DFT results

Ta2C in P-31m | PET-MAD-S 1.6 (machine-learned potential) | bulk modulus 262 GPa
Ni₃CoB₂ in Fmm2, #42 | PET-OMat-S (machine-learned potential) | bulk modulus 257 GPa
GaIn₃TeSe₃ in P3m1, #156 | PBE+D3(BJ) | bulk modulus 27 GPa
Co₃IrSi₄ in R3, #146 | MACE-MPA-0 (machine-learned potential) | bulk modulus 252 GPa
Li4Ga4SiGe3 in P-43m | GGA-PBEsol | bulk modulus 57 GPa
Al₅LiO₈ in Pmna, #53 | rigid-ion Morse (force field) | bulk modulus 242 GPa
Na₂H₆SeSO₁₀ in P1, #1 | r²SCAN | bulk modulus 28 GPa
Zn2SnSiO6 in R-3 | rigid-ion Morse (force field) | bulk modulus 122 GPa